First-principles data

formula & system & theory & remark & E_IS relative to neutral site + H2O(g) [eV] & TS energy referenced to the separated reactants, neutral site and gas-phase H2O [eV] & FS energy referenced to the separated reactants, neutral site and gas-phase H2O [eV] \\
\hline
a regular Si-Si bond near the interface of nitrided SiO2 on Si(001) & 1.2 Å into the Si from interface 1, total charge 0, reaction: Si-Si + H2O → Si-OH + H-Si & HISS & one path at one site in one model; not checked against measurements & -0.23 & 2.10 & 0.43 \\